## CdHgZn2Se4 (space group Pm)
r²SCAN results
enthalpy of formation: -0.65 eV per atom

## Zr4PdPt3In8 (space group I4/mmm)
r²SCAN results
enthalpy of formation: -0.50 eV per atom

## Ca3Mg3In2Ga (space group P-62m)
r²SCAN results
enthalpy of formation: -0.42 eV per atom

## Sr5N2S2 (space group C2/m)
PET-MAD-S 1.6 (machine-learned potential) results
enthalpy of formation: -1.45 eV per atom

## YH2Cl (space group P6/mmm)
LDA results
remark: doubtful: it includes the strain energy of another functional's geometry
enthalpy of formation: -1.25 eV per atom

## Ti4Co3NiSi4 (space group Pm)
r²SCAN results
enthalpy of formation: -0.79 eV per atom

## MgPd2 (space group Pnma)
PBEsol results
enthalpy of formation: -0.57 eV per atom

## Ba2HgAsP (space group Cmc2_1)
r²SCAN results
enthalpy of formation: -1.04 eV per atom

## SrO2 (space group Pnma)
AM05 results
remark: doubtful: it includes the strain energy of another functional's geometry
enthalpy of formation: -1.86 eV per atom
experiment: SrO2 (I4/mmm): formation enthalpy = -633.4 kJ/mol, or -2.188 eV/atom (298 K)

## HfZr3VN5 (space group I4mm)
MACE-MPA-0 (machine-learned potential) results
remark: not the ground state
enthalpy of formation: -1.58 eV per atom

## Rb2LiCrBr6 (space group P-3m1)
r²SCAN results
enthalpy of formation: -1.73 eV per atom

## VGeO4 (space group I41md)
HSE06 results
enthalpy of formation: -2.15 eV per atom

## Ta3VO10 (space group P1)
vdW-DF results
remark: doubtful: it includes the strain energy of another functional's geometry
enthalpy of formation: -2.99 eV per atom

## Sc2Ge (space group P4/nmm)
MACE-MPA-0 (machine-learned potential) results
enthalpy of formation: -0.67 eV per atom

## Sr2Rh (space group Fm-3m)
SCAN+rVV10 results
remark: doubtful: it includes the strain energy of another functional's geometry
enthalpy of formation: -0.12 eV per atom

## TlAuI6 (space group C2/m)
r²SCAN results
enthalpy of formation: -0.39 eV per atom

## Ta5RhPt4 (space group P4/mmm)
HSE06 results
remark: doubtful: it includes the strain energy of another functional's geometry
enthalpy of formation: -0.74 eV per atom

## Hf4Pd2Ag5Au (space group I4mm)
MACE-MPA-0 (machine-learned potential) results
enthalpy of formation: -0.33 eV per atom

## ordered GaSe0.25S0.75 (space group C2/m), 2D sheet, 1 layer thick
rVV10 results
enthalpy of formation: -0.64 eV per atom

## FeCo4Ni2 (space group R3m)
MACE-MPA-0 (machine-learned potential) results
enthalpy of formation: 0.03 eV per atom

## ordered Y2AgIn0.5Ga0.5 (space group R-3m)
r2SCAN+D3(BJ)-ATM results
enthalpy of formation: -0.53 eV per atom

## Ga2Al2B2AsP5 (space group C2)
PET-OMAD-S (machine-learned potential) results
enthalpy of formation: -0.24 eV per atom

## Ti4CuAg5 (space group Amm2)
r²SCAN results
enthalpy of formation: 0.08 eV per atom

## CoAg (space group P-3m1)
OFR2 results
remark: doubtful: it includes the strain energy of another functional's geometry
enthalpy of formation: 0.36 eV per atom